Calculated properties

According to PBEsol, the potassium beryllium antimonide KBeSb (space group P-6m2) has an average electron effective mass of 0.43 m_e. According to HSE06, MgZn5S2Te4 (space group P3m1) has an average electron effective mass of 0.19 m_e. According to LDA, H2InBr5 (space group P1) has an average electron effective mass of 0.72 m_e. At the HSE06 level, Na3AuC4N4 (space group R3c) (remark: doubtful) shows an average electron effective mass of 8.48 m_e.